Calculated properties

| formula | symmetry | system | functional | calculated band gap [eV] |
|---|---|---|---|---|
| orthorhombic HfZrN(010) surface | Cmmm | film thickness 3.8 Å | GGA-PBE | 0.00 |